Computed values

cubic F6KNaNi [F-43m]
functional: PBE+U
remark: doubtful: the cell and its end members may not have kept one structure
energy of mixing from K2NiF6 and Na2NiF6 in the Fm-3m structure: 12.55 meV/atom